Simulation summary

crystal; space group; case; theory; remark; computed largest Eg near the Fermi energy [eV]; computed electronic gap between occupied and empty levels [eV]
F4SrZn; No. 15; potassium substitutional on strontium (KSr), substituted fraction x = 1/4; RS-DDH; doubtful: the k-mesh, or the interpolation on it, may be too coarse; 7.979; 0.000